Simulation summary

- pristine TiN(100), reaction Mn(iPr-amd)2 → Mn(iPr-amd)* + iPr-amd* (Mn(iPr-amd)2 = bis(N,N'-diisopropylacetamidinato)manganese) at a full inhibitor layer of aniline (bound by aniline → C6H6N* + ½ H2; 4.5 per nm²), at a gas pressure of 10 Pa, in a 1.78 nm² simulation cell: transition-state theory on optB88-vdW//r2SCAN+rVV10 (remark: not checked against measurements; a structure isn't fully relaxed; a surface atom is drawn up, over an unknown barrier; from a constrained structure, not a true saddle; the final products' energy is unknown; with estimated vibrations) lg(r_net / s⁻¹) per site, competing pathways excluded, T = 150 °C -82.4, lg(r_net / s⁻¹) per site, competing pathways excluded, T = 250 °C -67.6, lg(r_net / s⁻¹) per site, competing pathways excluded, T = 350 °C -57.5
- bare amorphous HfO₂ surface, tetrakis(dimethylamido)hafnium adsorbed on a full inhibitor layer of butanethiol (bound by BuSH → C4H9S* + H*; 0.8 per nm²), at a gas pressure of 10 Pa, in a 1.19 nm² simulation cell: transition-state theory on rev-vdW-DF2//r2SCAN+rVV10 (remark: not checked against measurements; one patch of a glass that a learned potential made; with estimated vibrations) log10 of the equilibrium site occupancy (fraction of sites) by the intact molecule at 250 °C, neglecting reactions 0.0
- clean W(110), reaction Hf(MeCp)2Me2 → Hf(MeCp)Me2* + MeCp* (Hf(MeCp)2Me2 = dimethylbis(methylcyclopentadienyl)hafnium) at a full inhibitor layer of butanethiol (bound by BuSH → C4H9S* + ½ H2; 6.1 per nm²), at a gas pressure of 10 Pa, in a 1.48 nm² simulation cell: transition-state theory on r2SCAN+rVV10 (remark: not checked against measurements; a structure isn't fully relaxed; a surface atom is drawn up, over an unknown barrier; from a constrained structure, not a true saddle; its electronic state is in doubt; the inhibitors move aside, over an unknown barrier; the top may be a constrained point on the way into the layer; with estimated vibrations) log10 of the forward prefactor in s⁻¹ at 250 °C, with the adsorbed state as the initial state 11.3, log10 of the first-order rate constant for reaction of the adsorbed species, in s⁻¹, at 250 °C -82.8
- a-SiO₂ with a surface OH coverage of 4.1 per nm², reaction O-H* + RuCpEt(CO)2 → O-Ru(C5H5)(CO)2* + C2H6 (RuCpEt(CO)2 = dicarbonyl(cyclopentadienyl)(ethyl)ruthenium) at a full inhibitor layer of bis(dimethylamino)dimethylsilane (bound by SiMe2(NMe2)2 + H* → SiC4H12N* + C2H7N; 2.1 per nm²), at a gas pressure of 10 Pa, in a 1.45 nm² simulation cell: transition-state theory on HSE06-D3(BJ)//r2SCAN+rVV10 (remark: not checked against measurements; a structure isn't fully relaxed; from a constrained structure, not a true saddle; one patch of a glass that a learned potential made; the final products' energy is unknown; the slab has a lower form; with estimated vibrations) lg(r_net / s⁻¹) per site, competing pathways excluded, T = 150 °C -37.9, lg(r_net / s⁻¹) per site, competing pathways excluded, T = 250 °C -30.9, lg(r_net / s⁻¹) per site, competing pathways excluded, T = 350 °C -26.1
- clean Cu(111), (cyclopentadienyl)trimethoxohafnium adsorbed on a full inhibitor layer of butanethiol (bound by BuSH → C4H9S* + ½ H2; 6.1 per nm²), at a gas pressure of 10 Pa, in a 1.48 nm² simulation cell: transition-state theory on r2SCAN+rVV10 (remark: not checked against measurements; with estimated vibrations) log10 of the equilibrium site occupancy (fraction of sites) by the intact molecule at 250 °C, neglecting reactions -11.3
- clean Ru(0001), reaction Ir(acac)3 → C15H20IrO6* + H* (by C-H scission; Ir(acac)3 = tris(acetylacetonato)iridium), at a gas pressure of 10 Pa, in a 1.57 nm² simulation cell: transition-state theory on r2SCAN+rVV10 (remark: this method missed its lab check on sticking probabilities) lg(k_rev/s⁻¹), T = 250 °C 4.9, log10 of the reaction probability per impingement at T = 250 °C 0.0